DFT results

| Crystal | Space group | Method | ab-plane electron-phonon resistivity at 300 K [μΩ cm] | ρc (phonon-limited, 300 K) [μΩ cm] | λ | Electronic MFP λe (T = 300 K) [nm] |
|---|---|---|---|---|---|---|
| Ni2PdPtSi2 | P4mm, #99 | r²SCAN | 10.11 | 12.82 | 0.124 | 26.30 |